Calculated properties

monoclinic ZrNaAsO5 in C2/c; r2SCAN; computed band gap: 3.86 eV
cubic CoAsS in P213, fixed RhAsS cell; rev-vdW-DF2; computed band gap: 0.70 eV; vs measured: unstrained CoAsS (cobaltite, Pca21): band gap = 0.5 eV
LuPd2Ag in P4/mmm; r2SCAN+D3(BJ)-ATM+SOC; computed band gap: 0.00 eV
zinc-blende CdTe in F-43m, at 3 GPa; DD-r2SCANH; computed band gap: 1.92 eV; vs measured: CdTe (F-43m) at ambient pressure: band gap = 1.56 eV (0 K)
tetragonal GaNbZr in I4/mmm; AM05; computed band gap: 0.00 eV
orthorhombic AlGaB2Sb4 in Pmm2, (001)-plane biaxial strain: +2%; PBE0+SOC; computed band gap: 0.95 eV
CdGa2Se3Te in P1; r2SCAN+D3(BJ)-ATM; computed band gap: 1.72 eV
tetragonal Al3Ni2Ru in P4/mmm; MS-PBEl; computed band gap: 0.00 eV
rhombohedral Co4P4SeS3 in R3; HSE06; computed band gap: 1.96 eV
rhombohedral Ga4BP4Sb in R3m, at a pressure of 9 GPa; HSE06; computed band gap: 0.00 eV
orthorhombic MgK2H3F in Immm; r2SCAN+D3(BJ); computed band gap: 4.17 eV
Pb3MgSe4 in P4/mmm; PBEsol (remark: doubtful: the gap is so narrow that the bands may be crossed or inverted); computed band gap: 0.13 eV